Computed values

[HSE06] monoclinic HfO2 in P21/c, Ti on Hf's site next to interstitial N (remark: a lower state of Ti_Hf–N_i(-4) may be missing; Ti_Hf–N_i can rearrange into a lower defect; shallow levels aren't counted): lowest stable charge state = -4 e